Calculated properties

[rev-vdW-DF2] cubic Ti3Ga2O (space group P4132, cubic), aluminum substituting for gallium (Al_Ga), 1 out of 8: electronic density of states near the Fermi level (within about 0.4 eV) = 0.501 states/eV per atom
[rMS-RPBEl] tetragonal La8Ge5Te (space group I-4, tetragonal): electronic density of states near the Fermi level (within about 0.4 eV) = 0.696 states/eV per atom
[BEEF-vdW] monoclinic ordered Zr0.5Ti0.5SSe (space group C2/m, monoclinic): electronic density of states near the Fermi level (within about 0.4 eV) = 0.380 states/eV per atom
[HSE06] monoclinic ordered Sn0.4Si0.2Ge0.4 (space group Cm, monoclinic), phosphorus substituting for germanium (P_Ge) (next to 1 Ge, 1 Si and 2 Sn), doped with 12.5% phosphorus: electronic density of states near the Fermi level (within about 0.4 eV) = 0.217 states/eV per atom
[r²SCAN] orthorhombic Hf3TiIn (space group Cmcm, orthorhombic), tantalum substituting for hafnium (Ta_Hf) (site 2 of 3), doped with 16.7% tantalum: electronic density of states near the Fermi level (within about 0.4 eV) = 0.885 states/eV per atom
[BEEF-vdW] tetragonal Ca6MgGa (space group I4/mmm, tetragonal), neutral calcium self-interstitial (Ca_i), cell size N_atoms = 32 (remark: doubtful: a label or description may not fit the structure that was computed): electronic density of states near the Fermi level (within about 0.4 eV) = 0.972 states/eV per atom
[HSE06] Mg6AlO8 (space group Fm-3m), neutral O vacancy (5-fold site), 60-atom cell: electronic density of states near the Fermi level (within about 0.4 eV) = 0.355 states/eV per atom
[PBEsol] HfNi2Si2 (space group I4/mmm), Li substituting for Ni, 1 in 10: electronic density of states near the Fermi level (within about 0.4 eV) = 0.488 states/eV per atom